Computed values

r2SCAN + SOC run on CaAg2PdF6 (space group C2/m, No. 12), mobile electrons (remark: The undoped crystal's own electrons and holes change the coefficient by 10 μV/K or more up to 10¹⁸ per cm³ at 900 K, and the second set's often at heavier doping and lower temperature too. Those values hang on the gap, and on giving electrons and holes the same relaxation time. r2SCAN usually makes a gap too narrow. HSE06 gives these bands a gap of 3.35 eV; The electrons are so heavy that they may hop rather than move in bands, which the calculation assumes) finished: thermoelectric power (TEP) at 900 K with doping of 1e+18 per cubic centimetre = -746 μV K⁻¹, thermoelectric power (TEP) at 900 K with doping of 1e+19 per cubic centimetre = -631 μV K⁻¹, thermoelectric power (TEP) at 900 K with doping of 1e+20 per cubic centimetre = -433 μV K⁻¹, thermoelectric power (TEP) at 900 K with doping of 1e+21 per cubic centimetre = -229 μV K⁻¹
HSE06 + SOC run on YCu2InO4 (space group P-3m1, No. 164), mobile electrons finished: thermoelectric power (TEP) at 900 K with doping of 1e+18 per cubic centimetre = -564 μV K⁻¹, thermoelectric power (TEP) at 900 K with doping of 1e+19 per cubic centimetre = -366 μV K⁻¹, thermoelectric power (TEP) at 900 K with doping of 1e+20 per cubic centimetre = -175 μV K⁻¹
r2SCAN + SOC run on Al(SO4)(OH) (space group C2/c, No. 15), hole transport finished: thermoelectric power (TEP) at 900 K with doping of 1e+18 per cubic centimetre = 816 μV K⁻¹, thermoelectric power (TEP) at 900 K with doping of 1e+19 per cubic centimetre = 617 μV K⁻¹, thermoelectric power (TEP) at 900 K with doping of 1e+20 per cubic centimetre = 419 μV K⁻¹, thermoelectric power (TEP) at 900 K with doping of 1e+21 per cubic centimetre = 221 μV K⁻¹
r2SCAN + SOC run on Li2AlO(BO3) (space group P21/c, No. 14), mobile electrons finished: thermoelectric power (TEP) at 900 K with doping of 1e+18 per cubic centimetre = -566 μV K⁻¹, thermoelectric power (TEP) at 900 K with doping of 1e+19 per cubic centimetre = -368 μV K⁻¹, thermoelectric power (TEP) at 900 K with doping of 1e+20 per cubic centimetre = -182 μV K⁻¹
hybrid DFT (HSE06) run on hexagonal TbH3, hole transport finished: thermoelectric power (TEP) at 900 K with doping of 1e+18 per cubic centimetre = 56 μV K⁻¹, thermoelectric power (TEP) at 900 K with doping of 1e+19 per cubic centimetre = 195 μV K⁻¹, thermoelectric power (TEP) at 900 K with doping of 1e+20 per cubic centimetre = 124 μV K⁻¹
r2SCAN + SOC run on C6H6KNaO7 (space group P-1, No. 2), mobile electrons (remark: The electrons are so heavy that they may hop rather than move in bands, which the calculation assumes) finished: thermoelectric power (TEP) at 900 K with doping of 1e+18 per cubic centimetre = -795 μV K⁻¹, thermoelectric power (TEP) at 900 K with doping of 1e+19 per cubic centimetre = -596 μV K⁻¹, thermoelectric power (TEP) at 900 K with doping of 1e+20 per cubic centimetre = -398 μV K⁻¹, thermoelectric power (TEP) at 900 K with doping of 1e+21 per cubic centimetre = -201 μV K⁻¹
HSE06 + SOC run on zinc-blende InP (space group F-43m), holes finished: thermoelectric power (TEP) at 900 K with doping of 1e+18 per cubic centimetre = 676 μV K⁻¹, thermoelectric power (TEP) at 900 K with doping of 1e+19 per cubic centimetre = 478 μV K⁻¹, thermoelectric power (TEP) at 900 K with doping of 1e+20 per cubic centimetre = 285 μV K⁻¹, thermoelectric power (TEP) at 900 K with doping of 1e+21 per cubic centimetre = 118 μV K⁻¹
r2SCAN + SOC run on TmPdAs (space group Pnma, No. 62), mobile electrons (remark: The undoped crystal's own electrons and holes change the coefficient by 10 μV/K or more up to 10¹⁹ per cm³ at 300 K, up to 10²⁰ at 600 K and up to 10²⁰ at 900 K, and the second set's often at heavier doping and lower temperature too. Those values hang on the gap, and on giving electrons and holes the same relaxation time. r2SCAN usually makes a gap too narrow. In the DFT code and without spin-orbit coupling, HSE06 gives these bands no gap) finished: thermoelectric power (TEP) at 900 K with doping of 1e+18 per cubic centimetre = -17 μV K⁻¹, thermoelectric power (TEP) at 900 K with doping of 1e+19 per cubic centimetre = -25 μV K⁻¹, thermoelectric power (TEP) at 900 K with doping of 1e+20 per cubic centimetre = -93 μV K⁻¹, thermoelectric power (TEP) at 900 K with doping of 1e+21 per cubic centimetre = -120 μV K⁻¹
HSE06 + SOC run on LuAgSi (space group P-62m), electrons finished: thermoelectric power (TEP) at 900 K with doping of 1e+18 per cubic centimetre = -10 μV K⁻¹, thermoelectric power (TEP) at 900 K with doping of 1e+19 per cubic centimetre = -10 μV K⁻¹, thermoelectric power (TEP) at 900 K with doping of 1e+20 per cubic centimetre = -15 μV K⁻¹, thermoelectric power (TEP) at 900 K with doping of 1e+21 per cubic centimetre = -33 μV K⁻¹
r2SCAN + SOC run on half-Heusler TbNiSb (space group F-43m, No. 216), hole transport (remark: The undoped crystal's own electrons and holes change the coefficient by 10 μV/K or more up to 10¹⁹ per cm³ at 600 K and up to 10²⁰ at 900 K, and the second set's often at heavier doping and lower temperature too. Those values hang on the gap, and on giving electrons and holes the same relaxation time. In the DFT code and without spin-orbit coupling, HSE06 gives these bands a gap of 0.47 eV) finished: thermoelectric power (TEP) at 900 K with doping of 1e+18 per cubic centimetre = 33 μV K⁻¹, thermoelectric power (TEP) at 900 K with doping of 1e+19 per cubic centimetre = 121 μV K⁻¹, thermoelectric power (TEP) at 900 K with doping of 1e+20 per cubic centimetre = 237 μV K⁻¹, thermoelectric power (TEP) at 900 K with doping of 1e+21 per cubic centimetre = 100 μV K⁻¹
r2SCAN + SOC run on AuOF (space group R-3, No. 148), hole transport (remark: The holes are so heavy that they may hop rather than move in bands, which the calculation assumes) finished: thermoelectric power (TEP) at 900 K with doping of 1e+18 per cubic centimetre = 816 μV K⁻¹, thermoelectric power (TEP) at 900 K with doping of 1e+19 per cubic centimetre = 619 μV K⁻¹, thermoelectric power (TEP) at 900 K with doping of 1e+20 per cubic centimetre = 421 μV K⁻¹, thermoelectric power (TEP) at 900 K with doping of 1e+21 per cubic centimetre = 221 μV K⁻¹
r2SCAN + SOC run on ZrP2Se6 (space group R3), electrons finished: thermoelectric power (TEP) at 900 K with doping of 1e+18 per cubic centimetre = -764 μV K⁻¹, thermoelectric power (TEP) at 900 K with doping of 1e+19 per cubic centimetre = -566 μV K⁻¹, thermoelectric power (TEP) at 900 K with doping of 1e+20 per cubic centimetre = -368 μV K⁻¹, thermoelectric power (TEP) at 900 K with doping of 1e+21 per cubic centimetre = -168 μV K⁻¹
r2SCAN + SOC run on BaVN2 (space group Cmce, No. 64), mobile electrons (remark: The undoped crystal's own electrons and holes change the coefficient by 10 μV/K or more up to 10¹⁸ per cm³ at 300 K, up to 10²⁰ at 600 K and up to 10²¹ at 900 K, and the second set's often at heavier doping and lower temperature too. Those values hang on the gap, and on giving electrons and holes the same relaxation time. r2SCAN usually makes a gap too narrow) finished: thermoelectric power (TEP) at 900 K with doping of 1e+18 per cubic centimetre = -114 μV K⁻¹, thermoelectric power (TEP) at 900 K with doping of 1e+19 per cubic centimetre = -121 μV K⁻¹, thermoelectric power (TEP) at 900 K with doping of 1e+20 per cubic centimetre = -181 μV K⁻¹, thermoelectric power (TEP) at 900 K with doping of 1e+21 per cubic centimetre = -217 μV K⁻¹
r2SCAN + SOC run on Pb2(SeO4)F2 (space group C2/c, No. 15), hole transport finished: thermoelectric power (TEP) at 900 K with doping of 1e+18 per cubic centimetre = 693 μV K⁻¹, thermoelectric power (TEP) at 900 K with doping of 1e+19 per cubic centimetre = 495 μV K⁻¹, thermoelectric power (TEP) at 900 K with doping of 1e+20 per cubic centimetre = 296 μV K⁻¹, thermoelectric power (TEP) at 900 K with doping of 1e+21 per cubic centimetre = 105 μV K⁻¹
r2SCAN + SOC run on palmierite-type Sr3V2O8, mobile electrons finished: thermoelectric power (TEP) at 900 K with doping of 1e+18 per cubic centimetre = -810 μV K⁻¹, thermoelectric power (TEP) at 900 K with doping of 1e+19 per cubic centimetre = -612 μV K⁻¹, thermoelectric power (TEP) at 900 K with doping of 1e+20 per cubic centimetre = -414 μV K⁻¹, thermoelectric power (TEP) at 900 K with doping of 1e+21 per cubic centimetre = -217 μV K⁻¹
r2SCAN + SOC run on NaPb2IO6 (space group P21/c, No. 14), hole transport finished: thermoelectric power (TEP) at 900 K with doping of 1e+18 per cubic centimetre = 806 μV K⁻¹, thermoelectric power (TEP) at 900 K with doping of 1e+19 per cubic centimetre = 608 μV K⁻¹, thermoelectric power (TEP) at 900 K with doping of 1e+20 per cubic centimetre = 410 μV K⁻¹, thermoelectric power (TEP) at 900 K with doping of 1e+21 per cubic centimetre = 212 μV K⁻¹
HSE06 + SOC run on Gd2S3-type Sc2O3, mobile electrons finished: thermoelectric power (TEP) at 900 K with doping of 1e+18 per cubic centimetre = -606 μV K⁻¹, thermoelectric power (TEP) at 900 K with doping of 1e+19 per cubic centimetre = -408 μV K⁻¹, thermoelectric power (TEP) at 900 K with doping of 1e+20 per cubic centimetre = -217 μV K⁻¹, thermoelectric power (TEP) at 900 K with doping of 1e+21 per cubic centimetre = -71 μV K⁻¹
r2SCAN + SOC run on LaInS3 (space group Pnma), electrons finished: thermoelectric power (TEP) at 900 K with doping of 1e+18 per cubic centimetre = -630 μV K⁻¹, thermoelectric power (TEP) at 900 K with doping of 1e+19 per cubic centimetre = -436 μV K⁻¹, thermoelectric power (TEP) at 900 K with doping of 1e+20 per cubic centimetre = -241 μV K⁻¹, thermoelectric power (TEP) at 900 K with doping of 1e+21 per cubic centimetre = -64 μV K⁻¹
r2SCAN + SOC run on RbTbS2 (space group R-3m, No. 166), mobile electrons finished: thermoelectric power (TEP) at 900 K with doping of 1e+18 per cubic centimetre = -677 μV K⁻¹, thermoelectric power (TEP) at 900 K with doping of 1e+19 per cubic centimetre = -479 μV K⁻¹, thermoelectric power (TEP) at 900 K with doping of 1e+20 per cubic centimetre = -284 μV K⁻¹, thermoelectric power (TEP) at 900 K with doping of 1e+21 per cubic centimetre = -115 μV K⁻¹
HSE06 + SOC run on orthorhombic BaTiO3, mobile electrons finished: thermoelectric power (TEP) at 900 K with doping of 1e+18 per cubic centimetre = -752 μV K⁻¹, thermoelectric power (TEP) at 900 K with doping of 1e+19 per cubic centimetre = -555 μV K⁻¹, thermoelectric power (TEP) at 900 K with doping of 1e+20 per cubic centimetre = -363 μV K⁻¹, thermoelectric power (TEP) at 900 K with doping of 1e+21 per cubic centimetre = -196 μV K⁻¹
r2SCAN + SOC run on cubic Laves phase CuBe2, mobile electrons (remark: The undoped crystal's own electrons and holes change the coefficient by 10 μV/K or more up to 10²¹ per cm³ at 300 K, up to 10²¹ at 600 K and up to 10²¹ at 900 K, and the second set's often at heavier doping and lower temperature too. Those values hang on the overlap, and on giving electrons and holes the same relaxation time. r2SCAN can close a real gap) finished: thermoelectric power (TEP) at 900 K with doping of 1e+18 per cubic centimetre = -1 μV K⁻¹, thermoelectric power (TEP) at 900 K with doping of 1e+19 per cubic centimetre = -1 μV K⁻¹, thermoelectric power (TEP) at 900 K with doping of 1e+20 per cubic centimetre = -1 μV K⁻¹, thermoelectric power (TEP) at 900 K with doping of 1e+21 per cubic centimetre = -2 μV K⁻¹
r2SCAN + SOC run on BaAs2O6 (space group P-31m, No. 162), hole transport finished: thermoelectric power (TEP) at 900 K with doping of 1e+18 per cubic centimetre = 882 μV K⁻¹, thermoelectric power (TEP) at 900 K with doping of 1e+19 per cubic centimetre = 684 μV K⁻¹, thermoelectric power (TEP) at 900 K with doping of 1e+20 per cubic centimetre = 485 μV K⁻¹, thermoelectric power (TEP) at 900 K with doping of 1e+21 per cubic centimetre = 287 μV K⁻¹
HSE06 + SOC run on Y3InO6 (space group R-3, No. 148), mobile electrons finished: thermoelectric power (TEP) at 900 K with doping of 1e+18 per cubic centimetre = -536 μV K⁻¹, thermoelectric power (TEP) at 900 K with doping of 1e+19 per cubic centimetre = -340 μV K⁻¹, thermoelectric power (TEP) at 900 K with doping of 1e+20 per cubic centimetre = -158 μV K⁻¹
HSE06 + SOC run on PtSO4 (space group P42/m), electrons (remark: The electrons are so heavy that they may hop rather than move in bands, which the calculation assumes) finished: thermoelectric power (TEP) at 900 K with doping of 1e+18 per cubic centimetre = -848 μV K⁻¹, thermoelectric power (TEP) at 900 K with doping of 1e+19 per cubic centimetre = -650 μV K⁻¹, thermoelectric power (TEP) at 900 K with doping of 1e+20 per cubic centimetre = -451 μV K⁻¹, thermoelectric power (TEP) at 900 K with doping of 1e+21 per cubic centimetre = -252 μV K⁻¹
r2SCAN + SOC run on Ca2MgAl2Si3O12 (space group P1, No. 1), mobile electrons finished: thermoelectric power (TEP) at 900 K with doping of 1e+18 per cubic centimetre = -536 μV K⁻¹, thermoelectric power (TEP) at 900 K with doping of 1e+19 per cubic centimetre = -340 μV K⁻¹, thermoelectric power (TEP) at 900 K with doping of 1e+20 per cubic centimetre = -158 μV K⁻¹
r2SCAN + SOC run on Ag2HgSiTe2Se2 (space group C2, No. 5), mobile electrons (remark: The undoped crystal's own electrons and holes change the coefficient by 10 μV/K or more up to 10¹⁹ per cm³ at 900 K, and the second set's often at heavier doping and lower temperature too. Those values hang on the gap, and on giving electrons and holes the same relaxation time. r2SCAN usually makes a gap too narrow. HSE06 gives these bands a gap of 0.88 eV) finished: thermoelectric power (TEP) at 900 K with doping of 1e+18 per cubic centimetre = -266 μV K⁻¹, thermoelectric power (TEP) at 900 K with doping of 1e+19 per cubic centimetre = -293 μV K⁻¹, thermoelectric power (TEP) at 900 K with doping of 1e+20 per cubic centimetre = -171 μV K⁻¹
r2SCAN + SOC run on rock-salt PbSe, mobile electrons (remark: The undoped crystal's own electrons and holes change the coefficient by 10 μV/K or more up to 10¹⁸ per cm³ at 300 K, up to 10¹⁹ at 600 K and up to 10¹⁹ at 900 K, and the second set's often at heavier doping and lower temperature too. Those values hang on the gap, and on giving electrons and holes the same relaxation time. r2SCAN usually makes a gap too narrow. HSE06 gives these bands a gap of 0.14 eV) finished: thermoelectric power (TEP) at 900 K with doping of 1e+18 per cubic centimetre = -11 μV K⁻¹, thermoelectric power (TEP) at 900 K with doping of 1e+19 per cubic centimetre = -90 μV K⁻¹, thermoelectric power (TEP) at 900 K with doping of 1e+20 per cubic centimetre = -146 μV K⁻¹
r2SCAN + SOC run on Ag2HgSnTeSe3 (space group Cm), holes (remark: The undoped crystal's own electrons and holes change the coefficient by 10 μV/K or more up to 10¹⁹ per cm³ at 300 K, up to 10²⁰ at 600 K and up to 10²⁰ at 900 K, and the second set's often at heavier doping and lower temperature too. Those values, of which some even have their sign reversed, hang on the gap, and on giving electrons and holes the same relaxation time. r2SCAN can close a real gap. HSE06 gives these bands a gap of 0.23 eV) finished: thermoelectric power (TEP) at 900 K with doping of 1e+18 per cubic centimetre = -44 μV K⁻¹, thermoelectric power (TEP) at 900 K with doping of 1e+19 per cubic centimetre = -15 μV K⁻¹, thermoelectric power (TEP) at 900 K with doping of 1e+20 per cubic centimetre = 170 μV K⁻¹, thermoelectric power (TEP) at 900 K with doping of 1e+21 per cubic centimetre = 127 μV K⁻¹
r2SCAN + SOC run on Ba2ZrTiO6 (space group Fm-3m), electrons finished: thermoelectric power (TEP) at 900 K with doping of 1e+18 per cubic centimetre = -767 μV K⁻¹, thermoelectric power (TEP) at 900 K with doping of 1e+19 per cubic centimetre = -569 μV K⁻¹, thermoelectric power (TEP) at 900 K with doping of 1e+20 per cubic centimetre = -371 μV K⁻¹, thermoelectric power (TEP) at 900 K with doping of 1e+21 per cubic centimetre = -180 μV K⁻¹
r2SCAN + SOC run on BaB6 (space group Pm-3m), holes (remark: The undoped crystal's own electrons and holes change the coefficient by 10 μV/K or more up to 10¹⁹ per cm³ at 300 K, up to 10²⁰ at 600 K and up to 10²⁰ at 900 K, and the second set's often at heavier doping and lower temperature too. Those values, of which some even have their sign reversed, hang on the gap, and on giving electrons and holes the same relaxation time. r2SCAN usually makes a gap too narrow. HSE06 gives these bands a gap of 0.40 eV) finished: thermoelectric power (TEP) at 900 K with doping of 1e+18 per cubic centimetre = -10 μV K⁻¹, thermoelectric power (TEP) at 900 K with doping of 1e+19 per cubic centimetre = 1 μV K⁻¹, thermoelectric power (TEP) at 900 K with doping of 1e+20 per cubic centimetre = 92 μV K⁻¹, thermoelectric power (TEP) at 900 K with doping of 1e+21 per cubic centimetre = 122 μV K⁻¹
r2SCAN + SOC run on cubic BaF2 (space group Fm-3m, No. 225), hole transport (remark: The holes are so heavy that they may hop rather than move in bands, which the calculation assumes) finished: thermoelectric power (TEP) at 900 K with doping of 1e+18 per cubic centimetre = 961 μV K⁻¹, thermoelectric power (TEP) at 900 K with doping of 1e+19 per cubic centimetre = 763 μV K⁻¹, thermoelectric power (TEP) at 900 K with doping of 1e+20 per cubic centimetre = 565 μV K⁻¹, thermoelectric power (TEP) at 900 K with doping of 1e+21 per cubic centimetre = 366 μV K⁻¹
r2SCAN + SOC run on Rb3Au3Sb2 (space group R-3m, No. 166), hole transport (remark: The undoped crystal's own electrons and holes change the coefficient by 10 μV/K or more up to 10¹⁸ per cm³ at 900 K, and the second set's often at heavier doping and lower temperature too. Those values hang on the gap, and on giving electrons and holes the same relaxation time. r2SCAN usually makes a gap too narrow. HSE06 gives these bands a gap of 1.46 eV) finished: thermoelectric power (TEP) at 900 K with doping of 1e+18 per cubic centimetre = 705 μV K⁻¹, thermoelectric power (TEP) at 900 K with doping of 1e+19 per cubic centimetre = 530 μV K⁻¹, thermoelectric power (TEP) at 900 K with doping of 1e+20 per cubic centimetre = 332 μV K⁻¹, thermoelectric power (TEP) at 900 K with doping of 1e+21 per cubic centimetre = 143 μV K⁻¹